Calculated properties

Calculations on a (110) film of Hf5RuRh4 (about 9 Å thick, with Ni for the outermost Rh) with HSE06 yield a computed band gap of 0.00 eV.
With r2SCAN, we obtain for the (10-10) facet of PdNiIn3 (P-3m1, No. 164) (3.8 Å film) a mean distance to the nearest neighbour of 2.548 Å, a distance between the film's outermost nuclei of 3.008 Å and a shortest distance between two atoms of 2.338 Å.
With PET-OMat-S (machine-learned potential), we obtain for Mg8Bi (I4/mmm, No. 139) a lowest optical phonon at the zone centre (negative if imaginary) of 68.11 cm⁻¹.
With revTPSS, we obtain for the neutral point defect P_{Sb} (site 2 of 5) in In6PSb5 (Cm, No. 8) (36-atom cell, from the pure elements) (remark: doubtful: it includes the strain energy of another functional's geometry) a formation energy of 0.00 eV.
With r2SCAN, we obtain for the (10-11) surface of PtAg (R-3m) (7.2 Å film) a surface energy of 1.46 J/m2.
Calculations on ordered TaW0.5Mo0.5N2 (P3m1, No. 156) with LDA yield a density of states within about 0.4 eV of the Fermi level of 0.301 states/eV per atom.
With PBEsol, we obtain for the (10-11) facet of AlB2-type HfB2 (P6/mmm, No. 191) (6.4 Å film) a work function of 4.20 eV. Measurements on HfB2 (P6/mmm) find a work function of 3.54 eV (extrapolated to 0 K from linear high-temperature dependence).
With PBEsol, we obtain for PuCu2Si2 (I4/mmm) (remark: not the ground state) a net magnetic moment of 1.01 μB/atom.
Calculations on the (101) facet of Sc5MnCu4 (P4/mmm, No. 123) (12.5 Å film) with HISS yield a density of states within about 0.2 eV of the Fermi level of 0.493 states/eV per atom, a spin polarisation near the Fermi level of -4.99 % and a largest spin moment on one atom of 3.978 μB.
With PBEsol, we obtain for PdSn (P6_3/mmc, No. 194) a density of states within about 0.2 eV of the Fermi level of 0.454 states/eV per atom and a mean Fermi velocity of 8.375 10⁵ m/s.
Calculations on the neutral point defect C_{Si} in V2CSi (P6_3/mmc, No. 194) (32-atom cell) with TM yield a density of states within about 0.4 eV of the Fermi level of 0.581 states/eV per atom.
Calculations on the neutral point defect V_{Te} in Ti2Te (I4/mmm, No. 139) (27-atom cell) with HSE06 yield a density of states within about 0.4 eV of the Fermi level of 0.725 states/eV per atom.
With PBEsol, we obtain for the (100) facet of TiCoPtGa (I-4m2, No. 119) (3.9 Å film) a density of states within about 0.2 eV of the Fermi level of 0.544 states/eV per atom.
Calculations on SrBiAsO5 (P-1) with HSE06 yield a lattice constant a of 5.917 Å, a lattice constant b of 7.120 Å and a lattice constant c of 7.146 Å.
Calculations on the point defect Zr_{Hf} in HfMoFe4 (F-43m, No. 216) (1 in 4) with HISS yield a density of states within about 0.4 eV of the Fermi level of 0.304 states/eV per atom, a spin polarisation near the Fermi level of 46.61 %, a net spin moment of the cell of 40.41 μB and a largest spin moment on one atom of 2.972 μB.
Calculations on the (010) surface of In2AlNP2 (Imm2) (3.9 Å film) with HISS yield an ionization energy of 5.14 eV.